DFT results

harmonic transition-state theory on RPBE//rev-vdW-DF2 gives CH₃CH₂OH* → CH₂CH₂OH* + H* on Cp-precovered Ru(0001) (1.9 Cp/nm²) (supercell area of 1.59 nm²) a log10 of the backward rate constant in s⁻¹ (300 °C, per site at unit coverages) of 5.4. PBEsol on HSE06 geometries predicts that a defect pair of Al on the Si site and Al on the Si site (Al_Si–Al_Si) in β-silicon nitride (charge -1, spin 1/2, about Cs symmetry, nucleus: Si with 4 N at 1.74 Å, 3.33 Å from the atom with the most spin, mean of 2 alike) has a net spin on the atom (in its Voronoi cell) of 0.001 electrons.